{"formula": "PbBiInCl6", "sg": "P-31c", "xc": "HSE", "calculated minimum vertical gap between the valence and conduction bands [eV]": 2.89, "bandgap calculated with spin–orbit coupling (SOC) [eV]": 2.07, "calculated minimum vertical band gap in the presence of SOC [eV]": 2.07}